Crystal & Space group & Case & Method & Remark & Result \\
\hline
L10 NiPt & - & +1.5% [001]/[100] shear strain & DFT-r2SCAN & - & mean nearest-neighbor separation 2.607 Å; minimum first-shell distance around Ni 2.607 Å; distance from nickel to the furthest atom in its first coordination sphere 2.707 Å \\
Ta4Ni & I4/m & - & PET-OMat-S (machine-learned potential) & - & atomic volume 17 Å^3/atom \\
N2 O1 Zr2 & I4/mmm & (100) biaxial strain, ε = +1% & DFT-HSE06 & - & theoretical band gap 2.8 eV \\
N1 O2 Sr1 Ta1 & Pmc2₁ & under uniaxial strain of -1% in the [010] direction & DFT-PBEsol & - & median optical excitation energy 5.596 eV; ΔE vs. the undeformed cell 1.089 meV per atom; stress along the uniaxial loading direction (positive for tension) -2.483 GPa \\
Ni2Fe3Co2 & Imm2 & - & MEAM (force field) & without LO-TO splitting & highest optical phonon frequency at Γ 287 cm⁻¹ \\
Mo2 N1 O5 Pb2 & P4/mmm & - & r²SCAN+rVV10 & - & E_form -1.5 eV/atom \\
Xe & Fm-3m & - & DFT (LDA) & - & directionally averaged hole effective mass (harmonic mean) 0.977 mₑ \\
As1 Bi1 Ga1 La1 & C222₁ & in the unit cell of LaGaSbBi & WC & doubtful & DOS near EF (about ±0.2 eV) 0.099 states/eV per atom \\
Bi1 Ir1 S1 & P2₁3 & under uniaxial strain of -3.6% in the [001] direction & PET-OMat-S (machine-learned potential) & - & atomic volume 20 Å^3/atom \\
As4 La1 Sc3 Se4 & Pm & (010) biaxial strain, ε = +2.25% & M06 & - & theoretical smallest direct gap 1.807 eV \\
GaSc2N3 & Cmcm & -3% biaxial strain in the (100) plane & PET-OMAD-S+D3(BJ) (machine-learned potential) & - & ΔE vs. the undeformed cell 17.78 meV per atom; average in-plane normal stress (+ tensile, − compressive) -7.729 GPa \\
Mg2CdZnO4 & Pm & - & PBEsol+D3 & - & directionally averaged hole effective mass (harmonic mean) 0.998 mₑ \\